Simulation summary

r2SCAN meta-GGA predicts that a calcium atom occupying a zirconium lattice site complexed with a calcium atom occupying a zirconium lattice site in m-ZrO2 (remark: the host may rearrange around Ca_Zr–Ca_Zr(+1); a lower state of Ca_Zr–Ca_Zr(+1) may be missing; the host may rearrange around Ca_Zr–Ca_Zr(0)) has a trap level Et − Ev (+/0) of -0.29 eV.

DD-RSH-CAM gives a phosphorus atom occupying a selenium lattice site in InSe3 [P1, no. 1] (1a (0.98, 0.73, 0.35)) a trap level Et − Ev (+/-) of 0.59 eV and a trap depth Ec − Et (+/-) of 1.00 eV.

HSE06 hybrid DFT predicts that a silicon atom occupying a hafnium lattice site complexed with an aluminum atom occupying a hafnium lattice site in monoclinic HfO2 [P2_1/c, no. 14] (remark: some electrons of Al_Hf–Si_Hf(-3) may be the host's own) has a trap level Et − Ev (-/3-) of 5.25 eV and a trap depth Ec − Et (-/3-) of 0.44 eV.

DD-RSH-CAM predicts that a hydrogen interstitial defect in CuPt-ordered InAs0.5P0.5 has a trap level Et − Ev (+/0) of 0.87 eV and a trap depth Ec − Et (+/0) of 0.00 eV.

HSE06 hybrid DFT predicts that a hydrogen interstitial defect in Mg2Te2O7 [Cm, no. 8] has a trap level Et − Ev (+/-) of 3.06 eV and a trap depth Ec − Et (+/-) of 1.43 eV.

DD-RSH-CAM gives antisite hafnium on the titanium sublattice in ordered Hf0.25Ti0.75O2 [P-1, no. 2] (crystallographic site 2i, (x, y, z) = (0.22, 0.28, 0.72)) (remark: further charges may be stable) a trap level Et − Ev (2+/0) of 0.79 eV and a trap depth Ec − Et (2+/0) of 4.08 eV.

HSE06 hybrid DFT predicts that a lithium-site vacancy in LiInMo3O8 [P3m1, no. 156] (remark: further charges may be stable) has a trap level Et − Ev (0/-) of 0.78 eV and a trap depth Ec − Et (0/-) of 1.90 eV.

HSE06 hybrid DFT predicts that a nitrogen atom occupying an oxygen lattice site complexed with a hafnium atom occupying a silicon lattice site in alpha-quartz SiO2 (remark: Hf_Si–N_O(+3) may not be converged) has a trap level Et − Ev (3+/2+) of 0.24 eV and a trap depth Ec − Et (3+/2+) of 7.54 eV.

r2SCAN+rVV10 with HSE06 band edges gives As vacancy in In3AlAs4 [P-43m] (remark: further charges may be stable) a trap level Et − Ev (+/-) of 0.81 eV and a trap depth Ec − Et (+/-) of 0.22 eV.

r2SCAN with HSE06 band edges predicts that interstitial H in Y4Ga2O9 [P21/c] has a trap level Et − Ev (+/-) of 3.45 eV and a trap depth Ec − Et (+/-) of 1.89 eV.

r2SCAN with HSE06 band edges gives an oxygen-site vacancy in CaGaO(BO3) [Ccc2, no. 37] (Wyckoff 8d, x = 0.15, y = 0.37, z = 0.73) (remark: further charges may be stable) a trap level Et − Ev (2+/0) of 3.25 eV and a trap depth Ec − Et (2+/0) of 2.61 eV.

r2SCAN meta-GGA gives Ge on Si's site next to a vacancy of C in 4H-SiC [P63mc] a trap level Et − Ev (2+/+) of 1.18 eV, a trap level Et − Ev (+/0) of 1.40 eV, a trap level Et − Ev (0/-) of 2.20 eV and a trap level Et − Ev (-/2-) of 2.32 eV.